| Formula | Space group | System | Method | Result |
|---|---|---|---|---|
| Ca₄PdO₆ | R3̄c | (011̄2) surface plane, half a layer of Ca termination above O | r2SCAN | average surface energy 1.44 J m⁻²; average isotropic surface stress (positive = tensile) 1.6 N/m |
| HoNi₂Ge₂ | I4/mmm | (101) surface plane, Ho termination above Ni and, on the other side, Ni termination above Ge | r2SCAN | average surface energy 1.65 J m⁻²; average isotropic surface stress (positive = tensile) 0.7 N/m |
| 1T-LiVS₂ | - | (101̄1) surface plane, Li termination above S and, on the other side, S termination above V | r2SCAN | average surface energy 0.70 J m⁻²; average isotropic surface stress (positive = tensile) 0.3 N/m |
| Y₃ZrZn₄ | P4/mmm | (001) surface plane, Zn termination above Y, Zn, Y, Zn and Zr and, on the other side, Y termination above Zn and Zr | r2SCAN | average surface energy 1.41 J m⁻²; average isotropic surface stress (positive = tensile) 1.0 N/m |
| ordered Cd₀.₅Zn₀.₅SnAs₂ | I4̄ | (101) surface plane, half a layer of As termination above Zn, As and Sn and, on the other side, half a layer of As termination above Cd | r2SCAN+rVV10 | average surface energy 0.77 J m⁻²; average isotropic surface stress (positive = tensile) 0.9 N/m |
| La₂Ni₂Zn₃Al | Cm | (001) surface plane, Zn termination above La and, on the other side, Zn termination above LaNi | r2SCAN | average surface energy 1.28 J m⁻²; average isotropic surface stress (positive = tensile) 0.5 N/m |
| WRu6Al5 | Cmmm | (021) surface, ending in Ru over Al, Ru, Al, Ru, Al, Ru and W and, on the other side, ending in Al over Ru, Al, Ru and W | r2SCAN | average surface energy 2.99 J m⁻²; average isotropic surface stress (positive = tensile) 2.1 N/m |
| SrSbAs | P2₁/m | (001) surface plane, half a layer of Sr termination above As and, on the other side, half a layer of Sr termination above Sb | r2SCAN+rVV10 | average surface energy 0.95 J m⁻²; average isotropic surface stress (positive = tensile) 0.2 N/m |
| stannite-type Cu₂ZnSnS₄ | - | (101) surface plane, half a layer of Zn termination above S | r2SCAN | average surface energy 0.64 J m⁻²; average isotropic surface stress (positive = tensile) -0.2 N/m |
| In₄Sn₃O₁₂ | P1 | (011̄) surface plane, O termination above O, 2 O and O and, on the other side, 2 O termination above O, 2 O and InO | r2SCAN | average surface energy 1.06 J m⁻²; position of filled surface states above the valence band edge 0.61 eV; average isotropic surface stress (positive = tensile) 3.4 N/m |
| stannite Cu2MnSnSe4 | I-42m | (103) surface, ending in Cu over Se and Sn and, on the other side, ending in Se over Mn | r2SCAN | average surface energy 0.49 J m⁻²; average isotropic surface stress (positive = tensile) 0.4 N/m |
| Ba₇Al₄Ge₉ | Fmm2 | (111) surface plane, Al termination above Ba and, on the other side, 2 Ba termination above Ge | r2SCAN | average surface energy 0.63 J m⁻²; average isotropic surface stress (positive = tensile) 0.4 N/m |
| Sr₂LaCu₂GaO₇ | Ima2 | (611) surface plane, O termination above 2 O and O and, on the other side, 2 O termination above 3 O | r2SCAN | average surface energy 1.05 J m⁻²; average isotropic surface stress (positive = tensile) 0.8 N/m |
| CoIr4 | I4/m | (100) surface, ending in Co over Ir and, on the other side, ending in Ir over Ir, Ir and Ir | r2SCAN | average surface energy 3.08 J m⁻²; average isotropic surface stress (positive = tensile) 2.6 N/m |
| Y6Ag5Au | Cmmm | (001) surface, ending in Ag2Au over 3 Y and, on the other side, ending in 3 Y over 3 Ag | r2SCAN | average surface energy 1.33 J m⁻²; average isotropic surface stress (positive = tensile) 0.6 N/m |
| CrPd5As | P4/mmm | (101) surface, ending in Pd over Pd and Pd and, on the other side, ending in Pd over Pd and CrAs | r2SCAN | average surface energy 1.49 J m⁻²; average isotropic surface stress (positive = tensile) 1.3 N/m |
| Si₂BAs | I4̄2d | (101) surface plane, half a layer of Si termination above As | r2SCAN | average surface energy 1.50 J m⁻²; average isotropic surface stress (positive = tensile) 2.8 N/m |
| Ba3ZrRuO7 | I4mm | (101) surface, ending in half a plane of Ba over O and RuO and, on the other side, ending in half a plane of Ba over O, Ba and O | r2SCAN | average surface energy 1.04 J m⁻²; average isotropic surface stress (positive = tensile) 1.2 N/m |
| ZrRh4Zn2Ga | P4/mmm | (100) surface, ending in ZrRh2Zn over Rh2ZnGa and, on the other side, ending in Rh2ZnGa over ZrRh2Zn | r2SCAN | average surface energy 1.98 J m⁻²; average isotropic surface stress (positive = tensile) 3.1 N/m |
| Cd₃BeSe₄ | P4̄3m | (110) surface plane, Se termination above 2 Cd and, on the other side, CdBeSe₂ termination above Se | r2SCAN+rVV10 | average surface energy 0.49 J m⁻²; average isotropic surface stress (positive = tensile) 0.3 N/m |
| TiCr2 | Fd-3m | (311) surface, ending in Cr over Ti and, on the other side, ending in Ti over 3 Cr | r2SCAN | average surface energy 3.22 J m⁻²; average isotropic surface stress (positive = tensile) 2.0 N/m |
| ordered PbZr₀.₅Ti₀.₅O₃ | P4mm | (110) surface plane, Pb₂O₂ termination above ZrTiO₄ and, on the other side, ZrTiO₄ termination above Pb₂O₂ | r2SCAN | average surface energy 0.90 J m⁻²; average isotropic surface stress (positive = tensile) 1.7 N/m |
| luzonite-type In₀.₂₅Ga₀.₇₅As | - | (210) surface plane, As termination above InGa and, on the other side, As termination above 2 Ga | r2SCAN+rVV10 | average surface energy 1.02 J m⁻²; average isotropic surface stress (positive = tensile) 1.8 N/m |
| ScCuGe | P6̄2m | (101̄0) surface plane, half a layer of Cu termination above Ge and, on the other side, half a layer of Cu termination above ScCuGe | r2SCAN | average surface energy 1.76 J m⁻²; average isotropic surface stress (positive = tensile) 0.8 N/m |
| Ba9Ge4O | I4/m | (100) surface, ending in Ge over Ba and, on the other side, ending in BaO over Ge | r2SCAN | average surface energy 0.56 J m⁻²; average isotropic surface stress (positive = tensile) 0.4 N/m |
| ScRuP | P6̄2m | (0001) surface plane, Sc₃P termination above Ru₃P₂ and, on the other side, Ru₃P₂ termination above Sc₃P | r2SCAN | average surface energy 2.48 J m⁻²; average isotropic surface stress (positive = tensile) 1.4 N/m |
| AgMn₃Cr₈S₁₆ | R3m | (101̄1) surface plane, half a layer of S termination above S and, on the other side, half a layer of S termination above Cr | r2SCAN | average surface energy 0.85 J m⁻²; average isotropic surface stress (positive = tensile) 0.5 N/m |
| Mg₂Pt | I4/mcm | (100) surface plane, Mg termination above Mg and, on the other side, Pt termination above Mg | r2SCAN | average surface energy 1.34 J m⁻²; average isotropic surface stress (positive = tensile) 0.8 N/m |
| Ru₂Zn₃Sn₂ | Pnma | (101) surface plane, Sn termination above Ru and 2 Zn and, on the other side, Zn termination above Zn and Zn | r2SCAN | average surface energy 1.50 J m⁻²; average isotropic surface stress (positive = tensile) 1.0 N/m |
| VPd₃ | Pm3̄m | (100) surface plane, VPd termination above 2 Pd and, on the other side, 2 Pd termination above VPd | r2SCAN | average surface energy 1.81 J m⁻²; average isotropic surface stress (positive = tensile) 2.2 N/m |
| Hf₂SnC MAX phase | - | (101̄1) surface plane, Sn termination above Hf and C and, on the other side, Hf termination above C | r2SCAN | average surface energy 1.85 J m⁻²; average isotropic surface stress (positive = tensile) 2.3 N/m |
| BiAlS₂ | C2/c | (201̄) surface plane, half a layer of Bi termination above S | r2SCAN | average surface energy 0.39 J m⁻²; average isotropic surface stress (positive = tensile) 1.2 N/m |